DFT results

crystal & symmetry & theory & formation energy per atom [eV atom⁻¹] \\
\hline
Pu2BrCl3 & C2/m & r²SCAN+U & -2.17 \\
Nb4 Ti1 V1 & P-1 & r²SCAN & 0.05 \\